First-principles data

crystal & symmetry & case & functional & mean hole mass by G0W0 [mₑ] \\
\hline
ScInS$_{2}$ & R-3m, No. 166 & - & G0W0@r²SCAN, with spin-orbit coupling where it matters, averaged at 300 K, over all directions & 0.34 \\
Th2GeO6 & Ccce & start: r²SCAN, carriers: holes & G0W0@r²SCAN, with spin-orbit coupling where it matters, averaged at 300 K, over all directions & 2.60 \\
Zn$_{2}$Sc$_{3}$SbS$_{8}$ & R-3m, No. 166 & start: HSE06, carriers: holes & G0W0@HSE06, with spin-orbit coupling where it matters, averaged at 300 K, over all directions & 0.70 \\
Ra$_{4}$ZrTi$_{2}$SnO$_{12}$ & R-3m, No. 166 & start: r²SCAN, carriers: holes & G0W0@r²SCAN, with spin-orbit coupling where it matters, averaged at 300 K, over all directions & 1.02 \\
corundum (alumina) & - & - & G0W0@r²SCAN, with spin-orbit coupling where it matters, averaged at 300 K, over all directions & 3.46 \\
ScSnS$_{3}$ & R-3, No. 148 & start: r²SCAN, carriers: holes & G0W0@r²SCAN, with spin-orbit coupling where it matters, averaged at 300 K, over all directions & 0.89 \\
Ra$_{2}$HfO$_{4}$ & Pnma, No. 62 & - & G0W0@r²SCAN, with spin-orbit coupling where it matters, averaged at 300 K, over all directions & 8.51 \\
InAlO$_{3}$ & R-3, No. 148 & - & G0W0@r²SCAN, with spin-orbit coupling where it matters, averaged at 300 K, over all directions & 2.31 \\
ThRuP$_{8}$ & P-31c, No. 163 & start: r²SCAN, carriers: holes & G0W0@r²SCAN, with spin-orbit coupling where it matters, averaged at 300 K, over all directions & 0.97 \\
SrIn$_{2}$P$_{2}$ & P6$_{3}$/mmc, No. 194 & start: r²SCAN, carriers: holes & G0W0@r²SCAN, with spin-orbit coupling where it matters, averaged at 300 K, over all directions & 0.20 \\